Relaxed structures from a DFT study of Si on Ga's site next to a vacancy of As in GaAs (F-43m)

They can include metastable forms, forms that only their symmetry keeps from distorting, and reference structures, such as a clean host or a free molecule. Many lattices were held, and may come from another functional. Learned potentials proposed many of the starting structures, and made any amorphous part.

A supercell with the defect (107 As, 107 Ga and 1 Si atoms, charge +1, net moment 1 μB), relaxed in HSE06:
215
Lattice="0 0 -17.0037 17.0042 0 0 0 -17.0043 0" pbc="T T T"
Ga 0.023 -16.953 -16.993
Ga 5.695 -11.307 -16.976
Ga 11.326 -11.348 -17.002
Ga 8.515 -8.496 -16.998
Ga 5.679 -5.69 -16.993
Ga 11.347 -5.662 -16.997
Ga 8.521 -2.853 -16.955
As 1.596 -15.531 -15.769
As 4.27 -12.783 -15.654
As 7.066 -15.652 -15.607
As 12.758 -15.585 -15.587
As 9.9 -12.771 -15.585
As 15.609 -12.761 -15.603
As 1.428 -9.925 -15.596
As 7.102 -9.894 -15.569
As 12.758 -9.933 -15.59
As 4.252 -7.091 -15.583
As 9.937 -7.085 -15.582
As 15.598 -7.084 -15.591
As 7.099 -4.277 -15.574
As 1.439 -4.23 -15.588
As 12.772 -4.244 -15.588
As 4.327 -1.394 -15.61
As 9.943 -1.423 -15.578
As 15.611 -1.395 -15.596
Ga 0.097 -14.178 -14.265
Ga 2.85 -16.961 -14.223
Ga 14.186 -16.997 -14.173
Ga 5.652 -14.174 -14.192
Ga 11.336 -14.173 -14.174
Ga 2.841 -11.367 -14.208
Ga 8.505 -11.335 -14.166
Ga 14.183 -11.348 -14.176
Ga 0.008 -8.508 -14.176
Ga 5.674 -8.496 -14.157
Ga 11.349 -8.511 -14.166
Ga 2.842 -5.668 -14.172
Ga 14.182 -5.67 -14.171
Ga 5.717 -2.853 -14.151
Ga 0.01 -2.82 -14.174
Ga 11.36 -2.841 -14.155
Ga 8.52 -0.043 -14.152
Ga 8.523 -5.685 -14.149
As 4.258 -15.588 -12.76
As 9.914 -15.587 -12.758
As 15.641 -15.573 -12.808
As 1.434 -12.763 -12.774
As 7.087 -12.771 -12.772
As 12.756 -12.758 -12.759
As 4.256 -9.941 -12.775
As 15.592 -9.922 -12.76
As 1.422 -7.086 -12.759
As 12.761 -7.085 -12.754
As 4.255 -4.245 -12.757
As 15.599 -4.244 -12.76
As 1.447 -1.394 -12.792
As 12.767 -1.407 -12.751
As 9.924 -9.923 -12.748
As 7.09 -7.085 -12.735
As 9.93 -4.25 -12.742
As 7.095 -1.423 -12.729
Ga 0.015 -16.996 -11.361
Ga 14.193 -14.175 -11.362
Ga 0.005 -11.345 -11.352
Ga 2.84 -8.515 -11.351
Ga 2.841 -2.817 -11.35
Ga 5.669 -16.998 -11.33
Ga 2.841 -14.17 -11.341
Ga 8.498 -14.173 -11.336
Ga 5.67 -11.348 -11.347
Ga 11.34 -11.343 -11.332
Ga 8.506 -8.511 -11.323
Ga 14.174 -8.505 -11.338
Ga 0.005 -5.667 -11.342
Ga 5.674 -5.661 -11.325
Ga 11.344 -5.673 -11.328
Ga 8.517 -2.841 -11.312
Ga 14.178 -2.833 -11.336
Ga 11.336 0 -11.336
As 1.419 -15.584 -9.927
As 7.084 -15.585 -9.915
As 12.748 -15.578 -9.924
As 4.251 -12.754 -9.923
As 9.912 -12.758 -9.916
As 15.588 -12.755 -9.93
As 1.418 -9.924 -9.932
As 7.081 -9.933 -9.915
As 12.752 -9.919 -9.92
As 4.254 -7.093 -9.924
As 9.919 -7.085 -9.912
As 15.588 -7.081 -9.926
As 1.422 -4.238 -9.935
As 7.085 -4.244 -9.9
As 12.755 -4.246 -9.916
As 4.252 -1.411 -9.919
As 9.922 -1.408 -9.905
As 15.595 -1.405 -9.933
Ga 2.834 -16.998 -8.507
Ga 8.498 -16.997 -8.486
Ga 0.001 -14.168 -8.511
Ga 5.665 -14.168 -8.501
Ga 11.31 -14.175 -8.48
Ga 2.834 -11.333 -8.507
Ga 8.496 -11.348 -8.489
Ga 14.164 -11.34 -8.508
Ga 5.666 -8.512 -8.493
Ga 11.334 -8.505 -8.498
Ga 17.002 -8.505 -8.513
Ga 2.831 -5.665 -8.517
Ga 8.501 -5.67 -8.49
Ga 14.168 -5.67 -8.504
Ga 5.668 -2.816 -8.489
Ga 11.336 -2.833 -8.494
Ga 17.001 -2.832 -8.514
Ga 14.16 0 -8.512
As 4.245 -15.583 -7.085
As 15.575 -15.578 -7.096
As 7.069 -12.763 -7.063
As 12.743 -12.754 -7.084
As 1.408 -12.745 -7.092
As 4.247 -9.932 -7.072
As 9.912 -9.922 -7.081
As 15.577 -9.916 -7.094
As 1.413 -7.078 -7.1
As 7.08 -7.084 -7.074
As 12.747 -7.082 -7.084
As 4.256 -4.253 -7.089
As 9.911 -4.244 -7.074
As 15.581 -4.243 -7.091
As 1.416 -1.414 -7.091
As 7.076 -1.396 -7.06
As 12.74 -1.404 -7.077
As 9.864 -15.572 -7.031
Ga 11.311 -16.996 -5.653
Ga 14.161 -14.168 -5.667
Ga 2.852 -14.136 -5.683
Ga 11.32 -11.345 -5.663
Ga 16.997 -11.324 -5.675
Ga 2.831 -8.491 -5.682
Ga 8.496 -8.508 -5.66
Ga 14.159 -8.505 -5.67
Ga 5.668 -5.661 -5.653
Ga 11.33 -5.667 -5.663
Ga 16.991 -5.673 -5.681
Ga 2.815 -2.854 -5.684
Ga 8.498 -2.82 -5.658
Ga 14.158 -2.833 -5.672
Ga 16.977 -0.011 -5.695
Ga 5.679 -16.953 -5.645
Ga 8.408 -14.178 -5.571
Ga 5.661 -11.355 -5.639
As 1.384 -15.537 -4.284
As 15.58 -12.745 -4.259
As 1.397 -9.885 -4.27
As 12.741 -9.923 -4.25
As 4.252 -7.089 -4.253
As 15.571 -7.078 -4.255
As 1.412 -4.262 -4.255
As 4.282 -1.431 -4.26
As 15.581 -1.415 -4.252
As 12.745 -15.585 -4.249
As 4.231 -12.767 -4.204
As 9.897 -12.762 -4.235
As 7.075 -9.924 -4.241
As 9.913 -7.086 -4.245
As 7.083 -4.23 -4.23
As 12.738 -4.239 -4.247
As 9.88 -1.393 -4.222
As 6.904 -15.53 -4.073
Ga 2.608 -0.194 -3.059
Ga 2.801 -11.305 -2.866
Ga 16.988 -2.854 -2.853
Ga 8.449 -16.961 -2.818
Ga 14.165 -16.998 -2.834
Ga 11.331 -14.17 -2.827
Ga 16.989 -14.136 -2.816
Ga 8.464 -11.367 -2.827
Ga 14.165 -11.333 -2.834
Ga 5.66 -8.507 -2.824
Ga 11.321 -8.515 -2.828
Ga 16.99 -8.491 -2.837
Ga 2.827 -5.685 -2.841
Ga 8.5 -5.668 -2.826
Ga 14.155 -5.665 -2.837
Ga 5.66 -2.842 -2.787
Ga 11.322 -2.817 -2.827
Ga 5.309 -14.234 -2.49
As 9.913 -15.588 -1.411
As 15.587 -15.582 -1.424
As 1.466 -12.769 -1.438
As 7.019 -12.783 -1.398
As 12.75 -12.754 -1.416
As 4.249 -9.929 -1.419
As 9.897 -9.941 -1.413
As 15.6 -9.933 -1.42
As 1.416 -7.087 -1.416
As 7.089 -7.091 -1.416
As 12.749 -7.094 -1.414
As 4.255 -4.282 -1.413
As 15.584 -4.253 -1.413
As 9.915 -4.245 -1.413
As 1.408 -1.431 -1.387
As 12.753 -1.412 -1.416
As 7.062 -1.394 -1.341
Ga 3.179 -14.236 -0.36
Si 5.667 -16.991 -0.002
Ga 11.342 -16.998 0.001
Ga 8.48 -14.174 -0.016
Ga 14.172 -14.168 -0.003
Ga 0.03 -11.355 -0.007
Ga 2.844 -8.507 -0.008
Ga 14.18 -8.512 -0.002
Ga 0.015 -5.661 0
Ga 2.881 -2.842 -0.008
Ga 14.183 -2.816 0
